First-principles data

Compound, Space group, Theory, Remark, Formation energy per atom [eV atom⁻¹], experiment
PbB2O4, "Cccm, #66", vdW-DF-cx, doubtful: it includes the strain energy of another functional's geometry, -2.16, "PbB2O4 (phase not stated): formation enthalpy = -1556 kJ/mol, or -2.304 eV/atom (298 K)"
Fe3Sn, "Pm-3m, #221", r²SCAN, -, 0.07, -
Pd8PtLa3, "R-3m, #166", HSE, -, -0.92, -
Zn5MgTe6, "P3m1, #156", MACE-MPA-0 (machine-learned potential), -, -0.56, -
HgZn2S3, "P1, #1", HSE, -, -0.55, -
RuSiO4, "Cmmm, #65", RPA@r²SCAN, -, -1.85, -
AlFe3Mn2S8, "R-3m, #166", r²SCAN, -, -0.82, -
Nb3Ba4LiO12, "Im-3m, #229", GGA-PBEsol, -, -2.98, -
LaHI2, "P63/mmc, #194", vdW-DF, -, -1.64, -
NbCo3Ni2, P4/mmm, GGA-PBEsol, -, 0.08, -
MgLi3O, "Pm-3m, #221", OFR2, -, -0.76, -
NbTaZnCa3O9, "P3m1, #156", GGA-PBEsol, -, -2.79, -